hexagonal lanthanum oxide (P-3m1, #164), C_{O}, charge -1, spin 1/2, on the O site with 6 La at a mean 2.73 Å, about D3d symmetry, nucleus: O with 4 La at 2.35 to 2.48 Å, 4.6 Å from the atom with the most spin, mean of 6 alike
functional: r2SCAN on HSE06 geometries
remark: in a test radical the isotropic part was over 25% off the all-electron value
isotropic part of the ¹⁷O hyperfine tensor: 0.41 MHz
anisotropic part b of the ¹⁷O hyperfine interaction (A∥ = a_iso + 2b): -0.13 MHz

gaseous PtCl2, name: platinum dichloride
functional: binary-encounter-Bethe (BEB) theory on Hartree-Fock orbitals with an ωB97M-V threshold
remark: not checked against measurements; Hartree-Fock's electronic state may differ from DFT's
peak total electron-impact ionisation cross-section: 10.7 Å²
electron energy at the peak of the ionisation cross section: 76 eV

clean InP(110) slab, reaction PH2C(CH3)3(g) → PHC(CH3)3* + H* (dissociative adsorption; PHC(CH3)3 goes to the In atom and H to the P atom) at two top atoms that surface each other across a trough (bare In and bare P), 1.47 nm² cell
functional: r2SCAN+rVV10
remark: charges from the smooth valence density
total Bader charge of the atoms that came from the gas (at the transition state): -0.18 e
total Bader charge of the atoms that came from the gas (with the products adsorbed): -0.68 e

tetragonal titanium aluminide (P4/mmm, #123), free-standing [110] NW (diameter 0.76 nm), indices of the four-atom cell, 8 atoms per repeat, as Al4Ti4
functional: PBEsol on rescaled r2SCAN geometries
largest atomic moment, m_max: 0.71 μB
lowest signed atom-resolved magnetic moment (positive along the largest moment): -0.02 μB
signed sum of atomic magnetic moments in the 8-atom cell: 2.83 μB

formation of the CFBr2⁺/I⁻ ion pair in electron collisions with free CFBr2I molecules
functional: PBE0-D3(BJ)//ωB97X-D3(BJ)
remark: not checked against measurements
thermodynamic threshold energy at 0 K: 6.85 eV

Si(100) (2×1) surface with two H per dimer, one on each dimer atom, reaction Si-H* + Hf(MeCp)2Me(OMe) → Si-Hf(MeCp)2(OMe)* + CH4 (ligand exchange on a hydrogen-ended surface), 1.18 nm² cell
functional: r2SCAN+rVV10
remark: not checked against measurements
activation barrier from the adsorbed state: 1.32 eV
TS energy vs. separated reactants: 0.69 eV
reverse activation energy from the adsorbed products: 1.28 eV

wurtzite BeO (P63mc), H on O's site, charge +1, no free-carrier scattering, 1e20 defects/cm³, averaged over directions
functional: r2SCAN + T-matrix and Boltzmann transport
remark: this method missed its lab check on dopants that give free carriers
phonon thermal conductivity at 300 K with the defect's mass mismatch but unchanged force constants: 283 W/(m K)

β-silicon nitride, Va_{N}-C_{Si}, in its lowest form at each charge
functional: hybrid DFT (HSE06)
remark: not checked against measurements
ΔE^f (q = +1, EF = Ev, hydrostatic, ΔV/V0 = -1.5%): -258 meV
ΔE^f (q = +1, EF = Ev, hydrostatic, ΔV/V0 = +1.5%): 234 meV
strain-induced shift in formation energy under -2% in-plane biaxial strain on (001), q = +1, EF = E_VBM: -395 meV
strain-induced shift in formation energy under +2% in-plane biaxial strain on (001), q = +1, EF = E_VBM: 201 meV
strain-induced shift in formation energy for the lowest-energy defect orientation, uniaxial stress along [100], -1% strain, q = +1, EF = E_VBM: -184 meV
strain-induced shift in formation energy for the lowest-energy defect orientation, uniaxial stress along [100], +1% strain, q = +1, EF = E_VBM: -51 meV

Al-terminated C2/m CuAl(001) under a thin melt-quenched SiO2 layer, layer of 39 atoms per nm², mean of 2 samples, cut with its top layer 0.22 Å above the next (Al) layer, termination variant 1, 146 Å² surface cell, cell with β = 125°
functional: PBEsol + Boltzmann transport
remark: the same calculation in r2SCAN missed its lab check on pure metals; a learned potential made the layer; the bare face reconstructs in this cell
1 − p, with p the Fuchs specularity parameter (0 for specular reflection): 0.819
direction-averaged (ρ − ρ_bulk)·d per surface of a thick film: 18.99 μΩ cm nm
excess resistivity × film thickness per surface, thick-film limit, for current flow along [010]: 15.45 μΩ cm nm
excess resistivity × film thickness per surface, thick-film limit, for current flow along [100]: 22.53 μΩ cm nm

Al self-diffusion along the Σ3 (112)[1-10] symmetric tilt grain boundary in fcc Al
functional: DFT (r2SCAN)
remark: this method missed its lab check
Al vacancy migration energy along [1-10]: 0.40 eV
Al vacancy migration energy along [11-1]: 0.48 eV
Al self-interstitial migration energy along [1-10]: 0.37 eV
Al self-interstitial migration energy along [11-1]: 0.39 eV

(NH2 + H)/AlN(10-10) at full coverage (one NH2 atop each surface Al, one H atop each surface N), band of the symmetric N-H stretch of NH2 bonded to Al and Hf (one mode per cell) at the reacting site after the step N-H* + HfCl4 → N-HfCl3* + HCl, 0.9 nm² cell
functional: HSE06-D3(BJ)
remark: the product may have lower forms
mean internuclear distance r of the bonds taking part in the stretch: 1.018 Å

isolated neutral Si–Rh diatomic system, lowest electronic state found, classical scattering by the repulsive part of the potential, by centre-of-mass energy
functional: scalar-relativistic r2SCAN
remark: not checked against measurements
MTCS at 100 eV: 3.57 Å²
MTCS at 300 eV: 2.24 Å²
MTCS at 1000 eV: 1.13 Å²
MTCS at 3000 eV: 0.545 Å²

MgO (Fm-3m), B on Mg's site next to a vacancy of O, charge +3, Cs symmetry, local vibrational mode: the 2nd highest of 4
functional: HSE06 at r2SCAN's lattice
remark: its lab check passed, but had no case like this
harmonic wavenumber: 1178 cm^-1

amorphous SiO2 with 4.1 OH/nm², tetrakis(dimethylamido)hafnium adsorbed on a full inhibitor layer of bis(dimethylamino)dimethylsilane (bound by SiMe2(NMe2)2 + H* → SiC4H12N* + C2H7N; 2.1 per nm²), less one molecule per cell,, 1.45 nm² cell
functional: optB88-vdW//r2SCAN+rVV10
remark: not checked against measurements; one patch of a glass that a learned potential made; the reference layer relaxed to a lower form; the slab has a lower form
energy of molecular adsorption, with negative values meaning bound: -1.13 eV

cubic gallium arsenide (F-43m, #216), in shear on (110) along [1-10], other stresses relaxed
functional: DFT (r2SCAN)
shear force per unit deformed area at 42% shear strain: 7.45 GPa
shear force per unit deformed area at 45.5% shear strain: 7.37 GPa
shear force per unit deformed area at 49% shear strain: 7.31 GPa
shear force per unit deformed area at 52.5% shear strain: 6.66 GPa

rutile tin dioxide, C_{Sn}, neutral, C relaxed off the site, like an interstitial beside a vacancy, 1e20 defects/cm³, 300 K, relaxation-time approximation
functional: r2SCAN + T-matrix and Boltzmann transport
remark: this method missed its lab check
frequency below which phonons contribute 50% of κL: 2.1 THz
MFP below which phonons contribute 50% of the lattice thermal conductivity: 60 nm